{"formula": "N dangling bond back-bonded to two Si with H added, near the interface of Si3N4 with the polar faces of Al0.25Ga0.75N", "case": "5.4 Å inside a-Si3N4, from interface 1, the metal face (0001) of Al0.25Ga0.75N against Si3N4", "xc": "HSE06", "remark": "one site in one model; a lower structure may be missing; not checked against measurements", "binding energy (positive if bound) relative to interstitial H 5.7 Å into the amorphous Si3N4 (Fermi level at mid-gap of Al0.25Ga0.75N) [eV]": 2.24}